Calculated properties

zinc-blende InP, Gd at the In position, uncharged by PBEsol → radial distance R of the 4 nearest P atoms from Gd 2.69 Å, spring constant along the Gd–P axis for each of the 4 nearest P atoms 6.5 eV/Å²